Computed values

Crystal & Symmetry & Theory & Average volume per atom [Å³ per atom] \\
\hline
Cs$_{3}$FI$_{2}$ & P$\bar{3}$m1, No. 164 & HSE06 & 46.7 \\